Relaxed structures from a DFT study of Cu substituting for Al at the coincidence interface of RuAl(110) with N-terminated TiN(111)

They can include metastable forms and reference structures, such as a clean host or a free molecule. Learned potentials proposed many of the starting structures, and made any amorphous part.

A periodic cell (Al77CuN84Ru78Ti63), relaxed in r2SCAN with the first 68 atoms held:
303
Lattice="-2.9827 8.4365 0 -17.8964 -4.2182 0 0.0428 -0.6317 20.9972" pbc="T T T"
Ti -6.276 -0.769 17.341
Ti -1.321 0.802 17.264
Ti -15.205 1.019 17.34
Ti -4.257 1.421 17.283
Ti -18.213 1.636 17.342
Ti -11.225 5.445 17.327
Ti -3.301 6.458 17.33
Ti -16.229 -4.036 17.393
Ti -11.24 -2.417 17.398
Ti -17.233 -1.185 17.447
Ti -9.238 -0.168 17.371
Ti -12.188 0.432 17.402
Ti -7.21 2.055 17.411
Ti -16.2 3.789 17.416
Ti -5.223 4.242 17.444
Ti -8.235 4.855 17.353
Ti -6.272 7.06 17.384
Ti -14.247 -1.791 17.511
Ti -10.185 2.658 17.452
Ti -13.209 3.204 17.458
Ti -2.273 3.633 17.485
N -17.883 -4.485 18.329
N -19.894 1.172 18.316
N -3.921 3.05 18.325
N -17.866 3.3 18.32
N -6.909 3.782 18.322
N -18.877 -1.853 18.401
N -2.942 0.342 18.428
N -14.887 2.618 18.404
N -9.933 4.431 18.433
N -4.916 5.973 18.383
N -15.898 -2.361 18.492
N -10.828 -0.698 18.526
N -16.986 0.495 18.493
N -5.899 0.877 18.505
N -8.864 1.602 18.53
N -11.845 2.06 18.506
N -12.892 4.904 18.521
N -12.853 -2.908 18.565
N -7.933 -1.406 18.616
N -13.88 -0.031 18.613
N -7.905 6.545 18.618
Ru -12.301 -0.96 19.931
Ru -15.267 -0.964 19.99
Ru -9.402 -0.799 20.03
Ru -6.415 -0.804 19.986
Al -1.974 1.276 20.005
Ru -18.279 -0.886 20.083
Ru -3.489 -0.833 20.1
Al -13.861 1.266 20.127
Ru -9.4 3.31 20.069
Ru -12.399 3.364 20.076
Al -10.833 5.459 20.068
Al -16.813 -3.007 20.161
Al -10.811 -3.02 20.215
Al -19.839 1.221 20.199
Al -16.813 1.253 20.227
Al -10.934 1.277 20.153
Al -7.927 1.266 20.227
Al -4.974 1.277 20.187
Ru -18.278 3.332 20.22
Ru -3.528 3.348 20.229
Ru -15.349 3.351 20.187
Ru -6.46 3.392 20.171
Al -7.901 5.463 20.235
Al -4.966 5.511 20.235
Ru -3.383 7.598 20.181
Al -13.825 -3.034 20.267
Ru -18.415 -2.357 1.164
Ru -15.413 -2.359 1.219
Ru -12.384 -2.335 1.228
Al -16.878 -0.254 1.248
Al -13.912 -0.259 1.248
Ru -15.368 1.834 1.184
Ru -12.414 1.831 1.159
Ru -9.449 1.835 1.208
Ru -18.373 1.867 1.208
Ru -6.461 1.864 1.22
Ru -3.459 1.894 1.181
Al -13.867 3.97 1.248
Al -10.923 3.965 1.207
Ru -12.386 6.112 1.184
Ru -9.463 6.096 1.154
Ru -6.481 6.093 1.247
Ru -3.48 6.082 1.212
Al -10.931 -0.245 1.264
Al -7.915 -0.24 1.278
Al -4.969 -0.23 1.272
Al -2.031 -0.24 1.258
Al -19.902 3.971 1.307
Al -16.865 3.972 1.321
Al -7.98 3.972 1.276
Al -4.991 3.986 1.347
Al -1.936 3.985 1.266
Al -16.927 -2.356 3.32
Al -13.9 -2.356 3.343
Al -10.899 -2.357 3.333
Ru -15.409 -0.254 3.344
Ru -12.416 -0.252 3.345
Al -19.874 1.874 3.34
Al -16.885 1.867 3.328
Al -13.907 1.858 3.32
Al -10.939 1.856 3.327
Al -7.94 1.863 3.343
Al -4.95 1.872 3.34
Al -1.994 1.869 3.327
Ru -12.408 3.964 3.325
Ru -9.454 3.968 3.332
Al -10.921 6.08 3.326
Al -7.974 6.08 3.332
Al -4.968 6.081 3.345
Ru -18.385 -0.242 3.355
Ru -9.429 -0.248 3.359
Ru -6.451 -0.242 3.354
Ru -3.482 -0.238 3.357
Ru -18.385 3.986 3.374
Ru -15.379 3.975 3.358
Ru -6.471 3.97 3.377
Ru -3.46 3.974 3.37
Ru -3.496 8.197 3.355
Ru -18.407 -2.351 5.444
Ru -15.397 -2.363 5.44
Ru -9.435 -2.361 5.443
Ru -12.434 1.864 5.432
Ru -9.426 1.866 5.426
Ru -9.448 6.079 5.448
Ru -6.465 6.084 5.443
Ru -12.407 -2.358 5.455
Al -13.916 -0.252 5.46
Al -16.905 -0.246 5.472
Al -10.929 -0.244 5.457
Al -7.924 -0.244 5.472
Al -4.973 -0.244 5.475
Al -2.007 -0.242 5.465
Ru -18.386 1.87 5.461
Ru -15.407 1.864 5.451
Ru -6.441 1.868 5.47
Ru -3.482 1.871 5.48
Al -19.894 3.976 5.454
Al -16.867 3.976 5.481
Al -13.902 3.97 5.473
Al -10.945 3.967 5.464
Al -7.957 3.973 5.461
Al -4.955 3.978 5.473
Al -1.988 3.978 5.483
Ru -3.476 6.083 5.455
Al -16.925 -2.353 7.48
Cu -13.911 -2.356 7.497
Al -10.882 -2.357 7.546
Al -10.909 1.848 7.455
Al -13.954 1.854 7.535
Al -7.914 1.865 7.525
Al -10.929 6.067 7.531
Al -7.981 6.074 7.523
Al -4.959 6.079 7.536
Ru -12.427 -0.259 7.588
Ru -9.419 -0.254 7.559
Ru -6.433 -0.259 7.645
Ru -3.504 -0.278 7.615
Ru -0.522 -0.269 7.572
Ru -18.419 -0.214 7.621
Ru -15.414 -0.246 7.59
Al -19.88 1.874 7.553
Al -16.913 1.876 7.551
Al -4.969 1.87 7.593
Al -2.021 1.863 7.554
Ru -12.441 3.941 7.62
Ru -18.382 3.979 7.571
Ru -15.379 3.99 7.638
Ru -9.438 3.971 7.584
Ru -6.443 4.002 7.592
Ru -3.475 4.001 7.642
Ru -15.438 -2.343 9.545
Al -19.91 4.025 9.53
Ru -18.39 -2.368 9.611
Ru -12.508 -2.406 9.586
Al -16.922 -0.273 9.571
Al -10.895 -0.317 9.566
Al -7.949 -0.26 9.563
Al -13.911 -0.229 9.6
Al -2.052 -0.213 9.58
Ru -9.389 1.812 9.626
Ru -12.316 1.851 9.569
Al -10.88 3.927 9.614
Al -7.923 3.935 9.571
Al -4.911 3.926 9.644
Al -16.947 3.978 9.624
Ru -9.385 -2.4 9.7
Al -5.016 -0.256 9.726
Ru -3.445 1.838 9.721
Ru -15.469 1.874 9.703
Ru -6.444 1.894 9.725
Al -1.984 3.934 9.672
Ru -18.483 1.947 9.797
Al -13.879 3.931 9.803
Ru -9.433 6.007 9.81
Ru -6.444 6 9.766
Ru -3.545 6.165 9.863
N -7.937 -1.339 11.181
N -0.004 -0.316 11.229
N -1.963 5.239 11.182
N -7.911 6.614 11.18
N -2.948 0.302 11.275
N -16.747 0.493 11.3
N -3.996 3.147 11.29
N -17.838 3.344 11.301
N -6.978 3.606 11.265
N -9.944 4.331 11.29
N -5.015 5.906 11.269
N -18.85 -1.626 11.39
N -10.911 -0.76 11.421
N -5.911 0.776 11.363
N -14.856 2.836 11.391
N -12.898 4.863 11.374
N -12.841 -2.965 11.459
N -15.874 -2.315 11.452
N -13.841 -0.18 11.483
N -8.93 1.426 11.474
N -11.921 2.161 11.472
Ti -13.563 1.574 12.321
Ti -2.631 2.003 12.337
Ti -16.499 2.173 12.349
Ti -5.655 2.549 12.344
Ti -19.488 2.781 12.288
Ti -14.52 -3.408 12.381
Ti -17.53 -2.795 12.375
Ti -9.568 -1.853 12.417
Ti -7.606 0.352 12.441
Ti -10.614 0.967 12.353
Ti -8.631 3.153 12.385
Ti -3.65 4.776 12.393
Ti -6.601 5.375 12.427
Ti -4.6 7.626 12.395
Ti -12.532 -1.254 12.454
Ti -15.519 -0.645 12.452
Ti -4.616 -0.237 12.467
Ti -18.532 -0.028 12.454
Ti -11.583 3.787 12.517
Ti -14.517 4.401 12.539
Ti -9.565 5.977 12.456
N -1.311 0.846 13.638
N -18.19 1.664 13.629
N -2.293 3.661 13.646
N -5.277 4.231 13.636
N -3.285 6.458 13.605
N -6.274 7.038 13.641
N -16.217 -4.012 13.664
N -14.207 -1.808 13.736
N -17.194 -1.176 13.687
N -6.275 -0.793 13.685
N -9.245 -0.188 13.719
N -12.22 0.427 13.74
N -15.2 1.045 13.696
N -4.284 1.444 13.655
N -7.259 2.023 13.68
N -10.234 2.628 13.717
N -13.207 3.226 13.747
N -16.202 3.839 13.73
N -8.25 4.836 13.651
N -11.224 5.465 13.696
N -11.215 -2.378 13.752
Ti -17.865 -4.542 14.817
Ti -2.968 0.264 14.841
Ti -15.879 -2.307 14.928
Ti -18.876 -1.711 14.867
Ti -7.902 -1.323 14.91
Ti -10.861 -0.722 14.928
Ti -13.871 -0.133 14.936
Ti -16.868 0.494 14.896
Ti -5.945 0.879 14.888
Ti -19.863 1.12 14.858
Ti -8.911 1.498 14.928
Ti -11.899 2.097 14.94
Ti -14.859 2.696 14.93
Ti -3.94 3.112 14.857
Ti -17.854 3.296 14.859
Ti -6.927 3.71 14.869
Ti -9.892 4.329 14.909
Ti -4.98 5.931 14.866
Ti -7.936 6.532 14.888
Ti -12.891 -2.904 14.976
Ti -12.872 4.942 14.957
N -1.64 -0.851 16.046
N -14.533 -3.433 16.125
N -17.534 -2.849 16.06
N -4.615 -0.257 16.104
N -18.536 -0.058 16.098
N -7.59 0.372 16.146
N -13.546 1.545 16.149
N -2.63 1.98 16.052
N -16.541 2.164 16.104
N -5.604 2.581 16.08
N -19.528 2.795 16.05
N -8.58 3.185 16.116
N -11.556 3.764 16.141
N -3.619 4.779 16.056
N -6.592 5.396 16.08
N -9.564 6.002 16.112
N -9.566 -1.829 16.155
N -12.554 -1.249 16.189
N -15.545 -0.675 16.164
N -10.563 0.976 16.16
N -14.528 4.362 16.156

A periodic cell (Al77CuN84Ru78Ti63), relaxed in r2SCAN with the first 68 atoms held:
303
Lattice="-2.9827 8.4365 0 -17.8964 -4.2182 0 0.0428 -0.6317 20.9972" pbc="T T T"
Ti -6.276 -0.769 17.341
Ti -1.321 0.802 17.264
Ti -15.205 1.019 17.34
Ti -4.257 1.421 17.283
Ti -18.213 1.636 17.342
Ti -11.225 5.445 17.327
Ti -3.301 6.458 17.33
Ti -16.229 -4.036 17.393
Ti -11.24 -2.417 17.398
Ti -17.233 -1.185 17.447
Ti -9.238 -0.168 17.371
Ti -12.188 0.432 17.402
Ti -7.21 2.055 17.411
Ti -16.2 3.789 17.416
Ti -5.223 4.242 17.444
Ti -8.235 4.855 17.353
Ti -6.272 7.06 17.384
Ti -14.247 -1.791 17.511
Ti -10.185 2.658 17.452
Ti -13.209 3.204 17.458
Ti -2.273 3.633 17.485
N -17.883 -4.485 18.329
N -19.894 1.172 18.316
N -3.921 3.05 18.325
N -17.866 3.3 18.32
N -6.909 3.782 18.322
N -18.877 -1.853 18.401
N -2.942 0.342 18.428
N -14.887 2.618 18.404
N -9.933 4.431 18.433
N -4.916 5.973 18.383
N -15.898 -2.361 18.492
N -10.828 -0.698 18.526
N -16.986 0.495 18.493
N -5.899 0.877 18.505
N -8.864 1.602 18.53
N -11.845 2.06 18.506
N -12.892 4.904 18.521
N -12.853 -2.908 18.565
N -7.933 -1.406 18.616
N -13.88 -0.031 18.613
N -7.905 6.545 18.618
Ru -12.301 -0.96 19.931
Ru -15.267 -0.964 19.99
Ru -9.402 -0.799 20.03
Ru -6.415 -0.804 19.986
Al -1.974 1.276 20.005
Ru -18.279 -0.886 20.083
Ru -3.489 -0.833 20.1
Al -13.861 1.266 20.127
Ru -9.4 3.31 20.069
Ru -12.399 3.364 20.076
Al -10.833 5.459 20.068
Al -16.813 -3.007 20.161
Al -10.811 -3.02 20.215
Al -19.839 1.221 20.199
Al -16.813 1.253 20.227
Al -10.934 1.277 20.153
Al -7.927 1.266 20.227
Al -4.974 1.277 20.187
Ru -18.278 3.332 20.22
Ru -3.528 3.348 20.229
Ru -15.349 3.351 20.187
Ru -6.46 3.392 20.171
Al -7.901 5.463 20.235
Al -4.966 5.511 20.235
Ru -3.383 7.598 20.181
Al -13.825 -3.034 20.267
Ru -18.411 -2.356 1.167
Ru -15.411 -2.358 1.219
Ru -12.382 -2.334 1.229
Al -16.873 -0.253 1.247
Al -13.91 -0.257 1.247
Ru -15.365 1.838 1.183
Ru -12.414 1.835 1.162
Ru -9.447 1.832 1.209
Ru -18.371 1.866 1.207
Ru -6.459 1.865 1.219
Ru -3.456 1.894 1.181
Al -13.864 3.972 1.249
Al -10.919 3.965 1.209
Ru -12.384 6.112 1.185
Ru -9.461 6.096 1.154
Ru -6.479 6.094 1.246
Ru -3.478 6.083 1.212
Al -10.932 -0.243 1.267
Al -7.912 -0.239 1.276
Al -4.966 -0.23 1.271
Al -2.026 -0.239 1.259
Al -19.9 3.971 1.308
Al -16.864 3.974 1.319
Al -7.98 3.972 1.276
Al -4.988 3.987 1.347
Al -1.934 3.985 1.266
Al -16.915 -2.355 3.327
Al -13.897 -2.356 3.342
Al -10.899 -2.354 3.339
Ru -12.417 -0.25 3.347
Ru -15.403 -0.246 3.344
Al -19.87 1.873 3.341
Al -16.88 1.869 3.326
Al -13.899 1.861 3.322
Al -10.936 1.858 3.327
Al -7.937 1.863 3.339
Al -4.945 1.873 3.339
Al -1.988 1.87 3.33
Ru -12.404 3.971 3.328
Ru -9.449 3.969 3.336
Al -10.916 6.082 3.326
Al -7.969 6.082 3.331
Al -4.962 6.083 3.344
Ru -9.422 -0.251 3.357
Ru -18.379 -0.243 3.353
Ru -6.446 -0.241 3.352
Ru -3.477 -0.236 3.357
Ru -18.378 3.98 3.372
Ru -15.377 3.977 3.355
Ru -6.467 3.971 3.376
Ru -3.455 3.975 3.371
Ru -3.488 8.199 3.358
Ru -18.4 -2.35 5.449
Ru -15.393 -2.358 5.43
Al -10.921 -0.231 5.448
Ru -12.428 1.869 5.437
Ru -9.416 1.874 5.425
Ru -9.444 6.083 5.445
Ru -6.461 6.088 5.44
Ru -12.373 -2.352 5.467
Ru -9.44 -2.356 5.458
Al -16.898 -0.248 5.475
Al -13.909 -0.248 5.456
Al -7.919 -0.239 5.467
Al -4.968 -0.242 5.473
Al -2.002 -0.24 5.465
Ru -18.374 1.871 5.46
Ru -15.404 1.866 5.451
Ru -6.436 1.871 5.467
Ru -3.479 1.874 5.48
Al -19.879 3.979 5.462
Al -16.856 3.983 5.479
Al -13.897 3.969 5.477
Al -10.94 3.972 5.464
Al -7.949 3.981 5.462
Al -4.95 3.982 5.474
Al -1.98 3.981 5.481
Ru -3.469 6.087 5.456
Al -16.911 -2.353 7.483
Al -13.879 -2.346 7.498
Ru -9.421 -0.271 7.549
Al -13.951 1.859 7.536
Al -10.892 1.855 7.452
Al -7.905 1.867 7.52
Al -10.923 6.069 7.532
Al -7.974 6.078 7.519
Al -4.955 6.083 7.535
Cu -10.888 -2.36 7.567
Ru -6.428 -0.256 7.643
Ru -3.502 -0.273 7.614
Ru -0.515 -0.265 7.572
Ru -18.413 -0.216 7.62
Ru -15.404 -0.239 7.594
Ru -12.402 -0.241 7.577
Al -19.869 1.878 7.553
Al -16.907 1.871 7.553
Al -4.964 1.874 7.591
Al -2.017 1.865 7.555
Ru -18.361 3.975 7.583
Ru -12.438 3.958 7.627
Ru -9.429 3.974 7.584
Ru -6.439 4.005 7.591
Ru -3.47 4.005 7.642
Ru -15.353 3.992 7.654
Al -19.909 4.022 9.529
Ru -18.385 -2.367 9.61
Ru -12.438 -2.403 9.601
Ru -15.457 -2.343 9.583
Al -16.921 -0.267 9.569
Al -10.884 -0.307 9.555
Al -7.943 -0.256 9.557
Al -13.89 -0.239 9.597
Al -2.048 -0.21 9.58
Ru -9.374 1.81 9.614
Ru -12.31 1.861 9.556
Al -10.869 3.928 9.613
Al -7.915 3.938 9.57
Al -4.907 3.929 9.643
Al -16.929 3.998 9.645
Ru -9.382 -2.384 9.702
Al -5.01 -0.253 9.725
Ru -3.442 1.842 9.72
Ru -15.466 1.876 9.708
Ru -6.439 1.895 9.723
Al -1.979 3.937 9.671
Ru -18.473 1.95 9.803
Al -13.859 3.925 9.811
Ru -9.428 6.011 9.809
Ru -6.441 6.005 9.765
Ru -3.542 6.165 9.864
N -7.94 -1.352 11.166
N -0.007 -0.319 11.23
N -1.964 5.239 11.182
N -7.911 6.611 11.18
N -2.951 0.302 11.274
N -16.753 0.494 11.302
N -3.998 3.146 11.29
N -17.843 3.347 11.306
N -6.979 3.603 11.266
N -9.946 4.329 11.292
N -5.015 5.904 11.268
N -12.881 -2.961 11.45
N -18.852 -1.628 11.39
N -10.921 -0.767 11.411
N -5.913 0.772 11.361
N -14.861 2.842 11.391
N -12.895 4.863 11.371
N -15.875 -2.311 11.479
N -13.849 -0.178 11.48
N -8.937 1.423 11.47
N -11.922 2.153 11.468
Ti -13.569 1.575 12.313
Ti -2.633 2.002 12.338
Ti -16.508 2.174 12.35
Ti -5.657 2.547 12.344
Ti -19.493 2.78 12.288
Ti -14.53 -3.411 12.405
Ti -17.539 -2.8 12.384
Ti -9.57 -1.855 12.414
Ti -12.541 -1.253 12.45
Ti -7.608 0.35 12.438
Ti -10.619 0.964 12.353
Ti -8.634 3.148 12.381
Ti -3.653 4.773 12.395
Ti -6.603 5.372 12.425
Ti -4.603 7.624 12.396
Ti -15.526 -0.647 12.456
Ti -4.618 -0.238 12.466
Ti -18.534 -0.03 12.456
Ti -11.587 3.784 12.511
Ti -14.526 4.405 12.533
Ti -9.565 5.973 12.457
N -1.316 0.845 13.639
N -18.192 1.664 13.63
N -2.296 3.66 13.647
N -5.279 4.229 13.636
N -8.252 4.834 13.65
N -3.289 6.456 13.606
N -6.277 7.036 13.64
N -16.224 -4.013 13.669
N -11.22 -2.377 13.745
N -14.209 -1.804 13.744
N -17.198 -1.175 13.692
N -6.279 -0.795 13.683
N -9.249 -0.19 13.715
N -12.224 0.426 13.737
N -15.202 1.048 13.697
N -4.287 1.442 13.655
N -7.262 2.02 13.678
N -10.238 2.625 13.715
N -13.213 3.227 13.742
N -16.203 3.84 13.732
N -11.227 5.463 13.694
Ti -17.866 -4.544 14.817
Ti -2.97 0.263 14.841
Ti -15.884 -2.305 14.934
Ti -18.88 -1.709 14.868
Ti -7.905 -1.324 14.907
Ti -10.864 -0.723 14.928
Ti -13.873 -0.131 14.936
Ti -16.87 0.495 14.898
Ti -5.948 0.877 14.886
Ti -19.865 1.12 14.858
Ti -8.914 1.495 14.927
Ti -11.901 2.097 14.938
Ti -14.861 2.7 14.928
Ti -3.943 3.111 14.857
Ti -17.857 3.295 14.864
Ti -6.93 3.709 14.867
Ti -9.896 4.326 14.907
Ti -4.982 5.929 14.866
Ti -7.939 6.531 14.887
Ti -12.892 -2.903 14.977
Ti -12.875 4.943 14.954
N -1.643 -0.852 16.046
N -14.534 -3.433 16.127
N -17.537 -2.849 16.061
N -4.616 -0.258 16.103
N -18.538 -0.058 16.099
N -7.591 0.37 16.145
N -13.547 1.546 16.148
N -2.632 1.979 16.052
N -16.542 2.165 16.105
N -5.606 2.579 16.08
N -19.53 2.794 16.052
N -8.582 3.184 16.115
N -11.558 3.764 16.14
N -3.621 4.778 16.056
N -6.594 5.395 16.079
N -9.566 6.001 16.111
N -9.567 -1.829 16.154
N -12.555 -1.248 16.189
N -15.546 -0.675 16.166
N -10.565 0.976 16.159
N -14.529 4.362 16.156

A periodic cell (Al77CuN84Ru78Ti63), relaxed in r2SCAN with the first 68 atoms held:
303
Lattice="-2.9827 8.4365 0 -17.8964 -4.2182 0 0.0428 -0.6317 20.9972" pbc="T T T"
Ti -6.276 -0.769 17.341
Ti -1.321 0.802 17.264
Ti -15.205 1.019 17.34
Ti -4.257 1.421 17.283
Ti -18.213 1.636 17.342
Ti -11.225 5.445 17.327
Ti -3.301 6.458 17.33
Ti -16.229 -4.036 17.393
Ti -11.24 -2.417 17.398
Ti -17.233 -1.185 17.447
Ti -9.238 -0.168 17.371
Ti -12.188 0.432 17.402
Ti -7.21 2.055 17.411
Ti -16.2 3.789 17.416
Ti -5.223 4.242 17.444
Ti -8.235 4.855 17.353
Ti -6.272 7.06 17.384
Ti -14.247 -1.791 17.511
Ti -10.185 2.658 17.452
Ti -13.209 3.204 17.458
Ti -2.273 3.633 17.485
N -17.883 -4.485 18.329
N -19.894 1.172 18.316
N -3.921 3.05 18.325
N -17.866 3.3 18.32
N -6.909 3.782 18.322
N -18.877 -1.853 18.401
N -2.942 0.342 18.428
N -14.887 2.618 18.404
N -9.933 4.431 18.433
N -4.916 5.973 18.383
N -15.898 -2.361 18.492
N -10.828 -0.698 18.526
N -16.986 0.495 18.493
N -5.899 0.877 18.505
N -8.864 1.602 18.53
N -11.845 2.06 18.506
N -12.892 4.904 18.521
N -12.853 -2.908 18.565
N -7.933 -1.406 18.616
N -13.88 -0.031 18.613
N -7.905 6.545 18.618
Ru -12.301 -0.96 19.931
Ru -15.267 -0.964 19.99
Ru -9.402 -0.799 20.03
Ru -6.415 -0.804 19.986
Al -1.974 1.276 20.005
Ru -18.279 -0.886 20.083
Ru -3.489 -0.833 20.1
Al -13.861 1.266 20.127
Ru -9.4 3.31 20.069
Ru -12.399 3.364 20.076
Al -10.833 5.459 20.068
Al -16.813 -3.007 20.161
Al -10.811 -3.02 20.215
Al -19.839 1.221 20.199
Al -16.813 1.253 20.227
Al -10.934 1.277 20.153
Al -7.927 1.266 20.227
Al -4.974 1.277 20.187
Ru -18.278 3.332 20.22
Ru -3.528 3.348 20.229
Ru -15.349 3.351 20.187
Ru -6.46 3.392 20.171
Al -7.901 5.463 20.235
Al -4.966 5.511 20.235
Ru -3.383 7.598 20.181
Al -13.825 -3.034 20.267
Ru -18.412 -2.355 1.166
Ru -15.411 -2.357 1.218
Ru -12.382 -2.334 1.228
Al -16.875 -0.252 1.246
Al -13.909 -0.258 1.246
Ru -15.365 1.835 1.18
Ru -12.412 1.835 1.157
Ru -9.448 1.836 1.208
Ru -18.372 1.866 1.206
Ru -6.459 1.866 1.219
Ru -3.456 1.895 1.181
Al -13.864 3.974 1.245
Al -10.919 3.967 1.206
Ru -12.385 6.115 1.184
Ru -9.461 6.098 1.154
Ru -6.478 6.096 1.246
Ru -3.479 6.083 1.211
Al -10.93 -0.243 1.264
Al -7.913 -0.238 1.277
Al -4.966 -0.228 1.271
Al -2.027 -0.238 1.259
Al -19.901 3.972 1.307
Al -16.864 3.974 1.318
Al -7.977 3.974 1.276
Al -4.989 3.987 1.347
Al -1.934 3.986 1.266
Al -16.918 -2.352 3.324
Al -13.897 -2.353 3.341
Al -10.899 -2.355 3.336
Ru -15.403 -0.244 3.341
Ru -12.414 -0.246 3.344
Al -19.873 1.876 3.34
Al -16.884 1.871 3.324
Al -13.899 1.861 3.321
Al -10.934 1.858 3.327
Al -7.935 1.864 3.34
Al -4.945 1.875 3.339
Al -1.99 1.872 3.329
Ru -12.403 3.967 3.319
Ru -9.448 3.97 3.331
Al -10.915 6.082 3.325
Al -7.968 6.082 3.33
Al -4.962 6.085 3.345
Ru -18.381 -0.24 3.352
Ru -9.424 -0.248 3.36
Ru -6.445 -0.24 3.352
Ru -3.477 -0.235 3.356
Ru -18.382 3.984 3.367
Ru -15.376 3.974 3.35
Ru -6.466 3.973 3.376
Ru -3.456 3.977 3.37
Ru -3.491 8.202 3.356
Ru -12.394 -2.354 5.448
Ru -9.421 -2.36 5.443
Ru -18.405 -2.345 5.448
Ru -15.404 -2.348 5.427
Ru -15.405 1.873 5.444
Ru -12.424 1.867 5.433
Ru -9.415 1.869 5.423
Ru -9.436 6.084 5.447
Ru -6.458 6.09 5.442
Al -16.901 -0.239 5.471
Al -13.906 -0.244 5.46
Al -10.921 -0.242 5.457
Al -7.914 -0.24 5.468
Al -4.966 -0.238 5.474
Al -2.003 -0.236 5.465
Ru -18.38 1.876 5.458
Ru -6.434 1.872 5.469
Ru -3.479 1.878 5.48
Al -19.882 3.985 5.458
Al -16.867 3.985 5.467
Al -13.895 3.973 5.468
Al -10.935 3.969 5.457
Al -7.948 3.978 5.459
Al -4.95 3.985 5.474
Al -1.983 3.985 5.482
Ru -3.47 6.092 5.457
Al -10.854 -2.351 7.545
Al -16.915 -2.345 7.482
Al -13.896 -2.336 7.481
Al -10.885 1.849 7.452
Al -16.91 1.883 7.547
Al -13.959 1.856 7.526
Al -7.903 1.871 7.524
Al -10.915 6.07 7.524
Al -7.971 6.08 7.524
Al -4.952 6.089 7.536
Ru -9.402 -0.251 7.557
Ru -6.423 -0.254 7.645
Ru -3.499 -0.27 7.615
Ru -0.514 -0.256 7.571
Ru -18.413 -0.208 7.621
Ru -15.413 -0.235 7.592
Ru -12.403 -0.241 7.598
Al -19.871 1.887 7.554
Al -4.963 1.878 7.593
Al -2.019 1.872 7.554
Ru -12.428 3.929 7.619
Ru -18.364 3.988 7.577
Ru -15.366 4.002 7.64
Ru -9.427 3.975 7.579
Ru -6.438 4.009 7.592
Ru -3.471 4.011 7.643
Ru -12.314 1.886 9.547
Al -19.91 4.033 9.53
Ru -18.387 -2.352 9.609
Ru -12.475 -2.401 9.588
Ru -15.46 -2.333 9.579
Al -10.879 -0.298 9.574
Al -16.918 -0.242 9.576
Al -13.895 -0.228 9.603
Al -7.94 -0.249 9.563
Al -2.044 -0.2 9.58
Ru -9.376 1.819 9.626
Al -10.867 3.937 9.616
Al -7.915 3.945 9.572
Al -4.907 3.936 9.646
Ru -9.345 -2.407 9.711
Al -5.008 -0.246 9.727
Ru -3.441 1.847 9.721
Ru -15.444 1.902 9.697
Ru -6.438 1.903 9.726
Al -1.98 3.949 9.669
Al -16.926 3.995 9.651
Cu -13.88 3.975 9.746
Ru -18.473 1.962 9.8
Ru -9.426 6.017 9.811
Ru -6.437 6.013 9.765
Ru -3.541 6.175 9.867
N -7.938 -1.337 11.172
N -0.006 -0.324 11.233
N -1.962 5.237 11.184
N -7.91 6.612 11.182
N -2.95 0.303 11.274
N -16.77 0.477 11.326
N -3.996 3.147 11.292
N -17.845 3.345 11.311
N -6.977 3.604 11.269
N -9.931 4.33 11.291
N -5.014 5.9 11.27
N -12.886 -2.95 11.449
N -18.853 -1.634 11.394
N -10.927 -0.751 11.423
N -5.909 0.775 11.361
N -14.886 2.774 11.429
N -12.862 4.899 11.394
N -15.875 -2.316 11.479
N -13.857 -0.176 11.484
N -8.93 1.426 11.475
N -11.921 2.158 11.458
Ti -10.622 0.978 12.346
Ti -13.576 1.578 12.315
Ti -2.632 2.002 12.341
Ti -5.655 2.548 12.344
Ti -19.498 2.776 12.288
Ti -14.534 -3.419 12.417
Ti -17.538 -2.804 12.382
Ti -9.567 -1.833 12.426
Ti -7.603 0.354 12.444
Ti -16.52 2.164 12.354
Ti -8.629 3.152 12.388
Ti -14.505 4.416 12.44
Ti -3.653 4.772 12.396
Ti -6.601 5.372 12.426
Ti -4.604 7.623 12.396
Ti -12.54 -1.244 12.463
Ti -15.529 -0.651 12.459
Ti -4.615 -0.238 12.468
Ti -18.533 -0.036 12.461
Ti -11.594 3.798 12.505
Ti -9.56 5.976 12.458
N -1.315 0.842 13.641
N -18.2 1.658 13.64
N -5.278 4.23 13.638
N -3.289 6.454 13.608
N -6.275 7.036 13.641
N -16.222 -4.017 13.671
N -11.221 -2.382 13.736
N -14.209 -1.806 13.745
N -17.2 -1.181 13.697
N -6.277 -0.793 13.685
N -9.246 -0.185 13.722
N -12.222 0.428 13.739
N -15.203 1.039 13.71
N -4.286 1.442 13.657
N -7.259 2.023 13.682
N -10.238 2.628 13.715
N -13.216 3.233 13.732
N -2.298 3.658 13.651
N -16.202 3.84 13.73
N -8.251 4.835 13.652
N -11.222 5.467 13.699
Ti -17.863 -4.544 14.817
Ti -2.97 0.262 14.842
Ti -15.882 -2.306 14.936
Ti -18.88 -1.712 14.87
Ti -7.902 -1.325 14.911
Ti -10.861 -0.721 14.931
Ti -13.872 -0.135 14.942
Ti -16.869 0.492 14.903
Ti -5.947 0.878 14.887
Ti -19.867 1.115 14.862
Ti -8.913 1.495 14.93
Ti -11.896 2.09 14.941
Ti -14.864 2.708 14.917
Ti -3.943 3.111 14.859
Ti -17.861 3.288 14.868
Ti -6.93 3.708 14.87
Ti -9.898 4.327 14.908
Ti -12.878 4.942 14.946
Ti -4.983 5.93 14.867
Ti -7.938 6.531 14.888
Ti -12.887 -2.911 14.966
N -1.643 -0.852 16.047
N -14.531 -3.435 16.126
N -17.537 -2.851 16.063
N -4.616 -0.258 16.104
N -18.539 -0.06 16.102
N -7.59 0.371 16.147
N -13.549 1.549 16.145
N -2.632 1.978 16.053
N -16.54 2.165 16.105
N -5.606 2.579 16.081
N -19.531 2.793 16.054
N -8.582 3.185 16.117
N -11.559 3.765 16.138
N -3.622 4.778 16.058
N -6.594 5.395 16.081
N -9.565 6 16.112
N -9.567 -1.831 16.153
N -12.553 -1.251 16.188
N -15.545 -0.676 16.168
N -10.565 0.977 16.16
N -14.529 4.362 16.153
